Computed values

With r2SCAN, we obtain for AlNi₃La₃ in Cmcm, #63 an elastic constant (C44) of 25.7 GPa, an elastic constant (C55) of 4.0 GPa and an elastic constant (C66) of 4.1 GPa.
Calculations on Ti12SnSb3 in Pmmm with r2SCAN yield an elastic constant (C44) of 54.7 GPa, an elastic constant (C55) of 54.8 GPa and an elastic constant (C66) of 53.7 GPa.
Calculations on Ga₄Ir₄Ca₃ in I4̄3m, #217 with r2SCAN yield an elastic constant (C11) of 176 GPa, an elastic constant (C12) of 89.7 GPa and an elastic constant (C44) of 43.9 GPa.
With r2SCAN, we obtain for carlfriesite (CaTe₃O₈) an elastic constant (C11) of 97.1 GPa, an elastic constant (C12) of 25.7 GPa, an elastic constant (C13) of 39.9 GPa, an elastic constant (C22) of 96.4 GPa, an elastic constant (C23) of 42.9 GPa and an elastic constant (C33) of 241 GPa.
Calculations on YLuO₃ in C2, #5 with r2SCAN yield an elastic constant (C46) of -0.3 GPa.
With r2SCAN+rVV10, we obtain for La₂BaTe₄ in Cmcm, #63 an elastic constant (C11) of 71.0 GPa, an elastic constant (C12) of 29.9 GPa, an elastic constant (C13) of 24.9 GPa, an elastic constant (C22) of 53.2 GPa, an elastic constant (C23) of 32.6 GPa and an elastic constant (C33) of 54.7 GPa.
Calculations on La2Co2Sn2C in C2/m with r2SCAN yield an elastic constant (C46) of 7.1 GPa.
Calculations on NbWSe4 in P-6m2 with r2SCAN+rVV10 yield an elastic constant (C11) of 175 GPa, an elastic constant (C12) of 48.6 GPa, an elastic constant (C13) of 10.6 GPa, an elastic constant (C33) of 50.3 GPa and an elastic constant (C44) of 12.0 GPa.